Computed values

We ran DFT-HSE06 on S on O's site next to Zr on Hf's site in monoclinic HfO2 (space group P21/c) (charge +1, spin 1/2, on the O site with 3 Hf at a mean 2.08 Å, about C1 symmetry, nucleus: O with 1 Zr at 2.06 Å and 2 Hf at 2.10 to 2.15 Å, 3.0 Å from the atom with the most spin) (remark: this charge is never the stable one) and found that its site-projected net spin of p character (PAW sphere) is 0.018 electrons.